{"compound": "CsRbK₂V₂O₇", "space_group": "C2/m", "method": "r²SCAN", "electrons per atom (filled shells, V 3d)": 3.0, "band centre from the valence band top (filled shells, V 3d) [eV]": -2.58, "electrons per atom (filled shells, O 2p)": 4.9, "band centre from the valence band top (filled shells, O 2p) [eV]": -1.55}
{"compound": "BaAcMnS₄", "space_group": "Cmcm", "method": "r²SCAN", "field gradient Vzz (Ba) [×10²¹ V/m²]": -1.79, "field gradient's asymmetry (Ba)": 0.04, "quadrupole coupling size (Ba) [MHz]": 10.2, "highest NQR line (Ba) [MHz]": 5.10, "field gradient Vzz (Mn) [×10²¹ V/m²]": 1.95, "field gradient's asymmetry (Mn)": 0.04}
{"compound": "AgIrTe₄", "space_group": "P2/m", "method": "r2SCAN+rVV10", "bulk modulus [GPa]": 45}
{"compound": "Y₃Au₃Sb₄", "space_group": "I4̄3d", "method": "r²SCAN", "energy of formation [eV per atom]": -0.9}
{"compound": "NaVOF₄·H₂O", "space_group": "Pna2₁", "method": "r²SCAN", "nearest neighbours (O–H) [Å]": 0.97, "nearest neighbours (V–O) [Å]": 1.57, "nearest neighbours (V–F) [Å]": 1.80, "nearest neighbours (Na–F) [Å]": 2.26}
{"compound": "W₃Mo", "space_group": "R3̄m", "method": "r²SCAN", "reflectance (450 nm) [%]": 53, "reflectance (550 nm) [%]": 57, "reflectance (633 nm) [%]": 56, "reflectance (650 nm) [%]": 55}
{"compound": "KBaFeO3", "space_group": "Cmce", "method": "r2SCAN+U", "mean electron mass [electron masses]": 36.00}
{"compound": "Ca₂Ir₂Zn₃In", "space_group": "Cm", "method": "r²SCAN", "states at the Fermi level per eV per atom of its element (Ca 3d)": 0.28, "states at the Fermi level per eV per atom of its element (Ir 5d)": 0.41, "states at the Fermi level per eV per atom of its element (Zn 3d)": 0.011, "states at the Fermi level per eV per atom of its element (In 5s)": 0.071, "states at the Fermi level per eV per atom of its element (In 5p)": 0.46}
{"compound": "CaMg₂I₆", "space_group": "C2/m", "method": "r2SCAN+rVV10", "field gradient Vzz (Ca) [×10²¹ V/m²]": -0.57, "field gradient's asymmetry (Ca)": 0.42, "quadrupole coupling size (Ca) [MHz]": 0.559, "highest NQR line (Ca) [MHz]": 0.118, "field gradient Vzz (Mg) [×10²¹ V/m²]": 0.097, "field gradient's asymmetry (Mg)": 0.69}
{"compound": "V₂MoPt", "space_group": "P4/mmm", "method": "r²SCAN", "volume [Å³ per atom]": 14}
{"compound": "YZr₂Fe", "space_group": "Immm", "method": "r²SCAN", "mean Bader charge (Y) [e]": 1.32, "mean Bader charge (Zr) [e]": 0.26, "mean Bader charge (Fe) [e]": -1.84}
{"compound": "CsRb₃Cu₂P₂", "space_group": "Pm", "method": "r2SCAN+rVV10", "computed band gap [eV]": 1.2}
{"compound": "cubic Laves phase YRh₂", "method": "r²SCAN", "elastic constant (C11) [GPa]": 231, "elastic constant (C12) [GPa]": 135, "elastic constant (C44) [GPa]": 81.7}
{"compound": "Li₄Sr₃P₄", "space_group": "Immm", "method": "r²SCAN", "distance to the next valence band [eV]": 0.14}
{"compound": "ScHf2Co4Si4", "space_group": "Immm", "method": "r²SCAN", "nearest neighbours (Co–Si) [Å]": 2.31, "nearest neighbours (Hf–Si) [Å]": 2.70, "nearest neighbours (Sc–Si) [Å]": 2.73}
{"compound": "BiCuPtS₃", "space_group": "P2₁2₁2₁", "method": "r2SCAN shifted to the HSE06 gap", "refractive index at 589 nm (along a)": 4.41, "refractive index at 589 nm (along b)": 4.26, "refractive index at 589 nm (along c)": 4.54}
{"compound": "Ba₆Ti₂Nb₁₀Si₈O₅₁", "space_group": "P1", "method": "HSE06", "computed band gap [eV]": 4.3}
{"compound": "LiMn₂GeO₆", "space_group": "P1", "method": "r2SCAN+U", "hole mass (at 9° from the normal to the ac plane) [m_e]": 1.5, "hole mass (at 11° from [10−1]) [m_e]": 4.0, "hole mass (at 16° from [101]) [m_e]": 4.3}
{"compound": "Nb4W3Cr", "space_group": "P4/mmm", "method": "r²SCAN", "plasma frequency [eV]": 6.72, "rms Fermi velocity [×10⁵ m/s]": 6.44, "resistivity times mean free path [×10⁻¹⁶ Ω m²]": 7.65, "lowest plasma frequency [eV]": 5.63, "highest plasma frequency [eV]": 7.20, "resistivity times mean free path along best axis [×10⁻¹⁶ Ω m²]": 6.59}
{"compound": "LaAgTa₂O₇", "space_group": "I4̄m2", "method": "r²SCAN", "bulk over shear modulus": 3.35, "longitudinal sound speed [km/s]": 4.62, "transverse sound speed [km/s]": 2.14, "mean sound speed [km/s]": 2.41, "Debye temperature [K]": 292, "minimum lattice thermal conductivity [W/(m K)]": 0.82}
{"compound": "LaAcO₂Se", "space_group": "I4mm", "method": "HSE06", "computed band gap [eV]": 3.5}
{"compound": "C₃₃H₃₄BLiN₂O₆", "space_group": "P1", "method": "r²SCAN", "r2SCAN gap without the coupling [eV]": 3.75}
{"compound": "La4Co2Sn", "space_group": "Cc", "method": "r²SCAN", "electrons per atom (filled shells, La 5d)": 2.3, "band centre from the Fermi level (filled shells, La 5d) [eV]": -1.67, "electrons per atom (filled shells, La 4f)": 0.2, "band centre from the Fermi level (filled shells, La 4f) [eV]": -1.34, "electrons per atom (filled shells, Co 3d)": 7.9, "band centre from the Fermi level (filled shells, Co 3d) [eV]": -1.56}
{"compound": "Co5Ga4Ge", "space_group": "P4/mmm", "method": "r²SCAN", "electrons per atom (filled shells, Co 3d)": 8.0, "band centre from the Fermi level (filled shells, Co 3d) [eV]": -1.90, "electrons per atom (filled shells, Ga 4s)": 1.0, "band centre from the Fermi level (filled shells, Ga 4s) [eV]": -7.86, "electrons per atom (filled shells, Ga 4p)": 2.4, "band centre from the Fermi level (filled shells, Ga 4p) [eV]": -4.71}